Simulation summary

| formula | system | functional | remark | result |
|---|---|---|---|---|
| melt-quenched amorphous InGaZnO4 (quench rate 270 K/ps) | O atom (neighbours Ga at 1.96 Å (which has 4 O), Zn at 2.04 Å (4 O), Zn at 2.05 Å (4 O), In at 2.12 Å (5 O); 2.32 Å from the defect) at an O vacancy (charge +2; the missing O was bonded to 2 In and 1 Zn; nearest metals Zn at 2.0 Å, In at 2.5 Å, In at 2.6 Å, Zn at 2.8 Å and Zn at 3.0 Å) | r2SCAN with a full core hole | such values missed their lab check; a learned potential made the glass; includes a lasting rearrangement of the glass | O K-edge absorption onset shift relative to the same atom without the defect 0.03 eV; centre-of-gravity shift of the O K-edge absorption spectrum with respect to the same atom in the defect-free cell -0.35 eV |
| amorphous 1:1:4 indium-gallium-zinc oxide | O atom (of a hydroxyl; neighbours Ga at 1.92 Å (which has 4 O), Zn at 2.09 Å (4 O), Zn at 2.14 Å (4 O); H at 1.004 Å; 1.0 Å from the defect) at interstitial H (charge +1; as a hydroxyl; nearest metals Ga at 2.5 Å, Zn at 2.5 Å, Zn at 2.5 Å, Zn at 2.6 Å and Zn at 2.9 Å) | r2SCAN with a full core hole | such values missed their lab check; a learned potential made the glass | O K-edge absorption onset shift relative to the same atom without the defect 1.91 eV; centre-of-gravity shift of the O K-edge absorption spectrum with respect to the same atom in the defect-free cell 0.79 eV |
| a-InGaO (In:Ga = 1:1) | O atom (of a hydroxyl; neighbours Ga at 1.92 Å (which has 5 O), In at 2.21 Å (6 O), In at 2.52 Å (6 O); H at 0.969 Å; 0.97 Å from the defect) at interstitial H (charge +1; as a hydroxyl; nearest metals Ga at 2.4 Å, In at 2.6 Å, Ga at 2.9 Å, In at 3.0 Å and In at 3.2 Å) | LAK with a full core hole on r2SCAN geometries | such values missed their lab check; a learned potential made the glass | O K-edge absorption onset shift relative to the same atom without the defect 2.11 eV; centre-of-gravity shift of the O K-edge absorption spectrum with respect to the same atom in the defect-free cell 1.02 eV |
| amorphous In-Ga oxide (In:Ga = 3:1) | O atom (neighbours Ga at 1.83 Å (which has 4 O), In at 2.09 Å (5 O), In at 2.15 Å (5 O); 3.02 Å from the defect) at an O vacancy (charge 0; the missing O was bonded to 3 In and 1 Ga; nearest metals Ga at 1.5 Å, In at 1.8 Å, In at 2.4 Å, In at 3.3 Å and Ga at 3.3 Å) | r2SCAN with a full core hole | such values missed their lab check; a learned potential made the glass | O K-edge absorption onset shift relative to the same atom without the defect -0.72 eV; centre-of-gravity shift of the O K-edge absorption spectrum with respect to the same atom in the defect-free cell 0.03 eV |
| a-InZnO (In:Zn = 1:1) | O atom (neighbours Zn at 1.93 Å (which has 4 O), Zn at 1.96 Å (2 O), Zn at 1.97 Å (5 O), In at 2.12 Å (5 O); 3.06 Å from the defect) at an O vacancy (charge 0; the missing O was bonded to 1 In and 3 Zn; nearest metals Zn at 1.4 Å, Zn at 1.8 Å, Zn at 1.9 Å, In at 2.3 Å and Zn at 3.0 Å) | r2SCAN with a full core hole | such values missed their lab check; a learned potential made the glass | O K-edge absorption onset shift relative to the same atom without the defect -0.10 eV; centre-of-gravity shift of the O K-edge absorption spectrum with respect to the same atom in the defect-free cell 0.04 eV |
| amorphous 3:1:2 indium-gallium-zinc oxide | O atom (neighbours Zn at 1.89 Å (which has 4 O), Zn at 1.99 Å (5 O), In at 2.15 Å (5 O), In at 2.39 Å (4 O); 3.57 Å from the defect) at an O vacancy (charge 0; the missing O was bonded to 2 In and 1 Ga; nearest metals In at 1.7 Å, In at 1.9 Å, Ga at 2.3 Å, In at 3.3 Å and In at 3.7 Å) | LAK with a full core hole on r2SCAN geometries | such values missed their lab check; a learned potential made the glass; it may ionize in a larger cell | O K-edge absorption onset shift relative to the same atom without the defect -0.05 eV; centre-of-gravity shift of the O K-edge absorption spectrum with respect to the same atom in the defect-free cell 0.05 eV |
| amorphous 1:3:6 indium-gallium-zinc oxide | O atom (neighbours Ga at 1.81 Å (which has 4 O), Zn at 1.88 Å (4 O), Zn at 1.91 Å (4 O); 2.96 Å from the defect) at an O vacancy (charge +2; the missing O was bonded to 1 Ga and 3 Zn; nearest metals Zn at 2.0 Å, Zn at 2.5 Å, Zn at 2.7 Å, Ga at 2.8 Å and Ga at 3.1 Å) | LAK with a full core hole on r2SCAN geometries | such values missed their lab check; a learned potential made the glass; includes a lasting rearrangement of the glass | O K-edge absorption onset shift relative to the same atom without the defect -0.55 eV; centre-of-gravity shift of the O K-edge absorption spectrum with respect to the same atom in the defect-free cell 0.31 eV |
| amorphous 3:1:1 indium-gallium-zinc oxide | O atom (of a hydroxyl; neighbours In at 2.14 Å (which has 4 O), In at 2.25 Å (6 O), In at 2.40 Å (6 O); H at 0.990 Å; 0.99 Å from the defect) at interstitial H (charge +1; as a hydroxyl; nearest metals In at 2.6 Å, In at 2.7 Å, In at 2.8 Å, Ga at 2.8 Å and In at 3.0 Å) | r2SCAN with a full core hole | such values missed their lab check; a learned potential made the glass | O K-edge absorption onset shift relative to the same atom without the defect 2.05 eV; centre-of-gravity shift of the O K-edge absorption spectrum with respect to the same atom in the defect-free cell 0.96 eV |
| amorphous 5:1:3 indium-gallium-zinc oxide | O atom (of a hydroxyl; neighbours In at 2.16 Å (which has 6 O), In at 2.17 Å (6 O), In at 2.38 Å (5 O); H at 1.003 Å; 1.0 Å from the defect) at interstitial H (charge +1; as a hydroxyl; nearest metals Zn at 2.4 Å, In at 2.7 Å, In at 2.9 Å, In at 2.9 Å and In at 2.9 Å) | r2SCAN with half a core hole | such values missed their lab check; a learned potential made the glass; includes a lasting rearrangement of the glass | O K-edge absorption onset shift relative to the same atom without the defect 1.83 eV; centre-of-gravity shift of the O K-edge absorption spectrum with respect to the same atom in the defect-free cell 1.57 eV |
| a-InZnO (In:Zn = 1:3) | hydroxyl's O at interstitial H (charge +1) | r2SCAN with a full core hole | such values missed their lab check; a learned potential made the glass; some sites include a lasting rearrangement of the glass | avg. O K-edge XAS ΔE_onset (15 sites, ref. same atom without defect) 1.68 eV; defect-induced shift of the O K-edge XAS onset for the same atom (lowest of 15 sites) 1.10 eV; O K-edge XANES onset shift vs. the same atom without the defect (max of 15 sites) 1.94 eV; 1σ width of the distribution of O K-edge absorption onset shifts over 15 sites 0.24 eV; O K-edge onset shift relative to the same atom without the defect, averaged over the 3 sites bonded to 1 In and 2 Zn 1.83 eV; shift of the onset of the O K-edge absorption (relative to the same atom without the defect, mean over the 9 sites where it's bonded to 3 Zn) 1.75 eV |